DFT results

When phosphorus replacing carbon (P_C) in Nb4AuSiC2 (P-6m2) (site fraction 1/8) is calculated with DFT (PBEsol), the energy of substitution is 1.0 eV.
We ran rev-vdW-DF2 on BaPbO2 (Pmc21) (remark: doubtful) and found that its directionally averaged hole effective mass (harmonic mean) is 0.496 mₑ.